Calculated properties

v2-sregTM run on Mg-Ir-Ag-In compound MgIrAgIn (F-43m), (110)-oriented surface, 6.8 Å slab finished: calculated bandgap energy = 0.00 eV
N12-SX run on ordered In₀.₅Al₀.₅As₀.₅Sb₀.₅ (Pmn2₁), (110)-oriented surface, 15.0 Å slab finished: calculated minimum direct band gap = 1.609 eV
DFT (PBEsol) run on Y5S6 (C2/m), (010) surface, 5.8 Å film (remark: doubtful: the average over energy may be far from the value at the Fermi level itself, and can even change the other way) finished: mean density of states in a window of roughly ±0.2 eV centred on EF = 0.401 states/eV per atom
DFT (PBEsol) run on tungsten ruthenium silicide (WRu₃Si₂) (P4/mmm) finished: mean density of states in a window of roughly ±0.4 eV centred on EF = 0.449 states/eV per atom
SevenNet-0 (machine-learned potential) run on Rh-Cu compound Rh₅Cu (P4/mmm) finished: formation energy per atom = 0.04 eV per atom
HISS run on Pd-Cu-In compound Pd₆CuIn (P4/mmm), Zn replacing Pd (ZnPd) (next to 2 Cu, 2 In and 8 Pd), site fraction 1/24 finished: mean density of states in a window of roughly ±0.4 eV centred on EF = 0.427 states/eV per atom
HSE06 hybrid DFT run on Mg-Hf-Sn compound MgHfSn₂ (R-3m) (remark: doubtful: it includes the strain energy of another functional's geometry) finished: formation energy per atom = -0.18 eV per atom
SevenNet-0 (machine-learned potential) run on Mn-Pt-Cu-Al compound MnPtCuAl (F-43m), (110)-oriented surface, 10.6 Å slab finished: surface energy γ = 1.21 J/m²
HSE06 hybrid DFT run on Ca-Mg compound Ca₄Mg₃ (R-3), neutral Ca monovacancy (VCa) (next to 2 Ca and 6 Mg), 28-atom simulation cell, Ca-rich chemical potentials (remark: doubtful: it includes the strain energy of another functional's geometry) finished: formation enthalpy = 0.69 eV
MS0 run on Hf₂TiGeO₈ (P2/m), neutral interstitial F (Fᵢ), 24-atom supercell, referenced to the pure elements (remark: doubtful: it includes the strain energy of another functional's geometry) finished: formation enthalpy = 1.78 eV
r2SCAN meta-GGA run on rutile GeO₂ (P4₂/mnm), Ni replacing Ge (NiGe), site fraction 1/16 finished: a-axis lattice constant = 4.403 Å, c = 2.869 Å, average distance from the dopant site to its 6 nearest neighbors = 1.872 Å, ΔV_atom/V_atom = -0.386 %
r2SCAN meta-GGA run on yttrium ruthenium palladium silicide (YRuPdSi₂) (I-4m2), neutral Y antisite on the Ru site (YRu), 25-atom supercell finished: average outward breathing displacement of the defect's nearest neighbours = 0.273 Å, displacement d_max of the most displaced host atom = 0.279 Å
r2SCAN meta-GGA run on Sc-Ir-Cu-In compound Sc₄IrCu₂In (R-3m), (11-20)-oriented surface, 11.6 Å slab finished: surface energy γ = 1.33 J/m²
PET-OMAD-S (machine-learned potential) run on zirconium titanium tin silicide (ZrTi₆Sn₃Si) (R3m) finished: bulk modulus B0 = 115 GPa
r2SCAN meta-GGA run on yttrium scandium aluminum nitride (YSc₅AlN₇) (Cm), C replacing N (CN) (site 2 of 7), site fraction 1/14 finished: a-axis lattice constant = 14.11 Å, b = 3.195 Å, c = 7.875 Å, average distance from the dopant site to its 6 nearest neighbors = 2.289 Å, ΔV_atom/V_atom = 1.379 %
r2SCAN meta-GGA run on Ge₆SSe₃Te₂ (P1) finished: calculated width of the largest electronic gap close to EF = 0.567 eV, calculated HOMO-LUMO gap = 0.567 eV